Computed values

With HSE06 hybrid DFT, we obtain for AgS₂Y (space group C2) (in the ScAgS₂ lattice) a computed band gap of 1.8 eV.
With r2SCAN meta-GGA, we obtain for CuLiNaPS₄ (space group I4̄) (+0.8% equibiaxial strain in (001)) a computed band gap of 2.2 eV.